Task: estimate the DFT-LDA result for Co3 Fe6 Ni1 (space group Amm2, orthorhombic) (remark: doubtful: it includes the strain energy of another functional's geometry).
Answer: excess enthalpy over a mechanical mixture of Fmmm Fe₃Co₂ and Fmmm Fe₃Ni₂ 23.95 meV per atom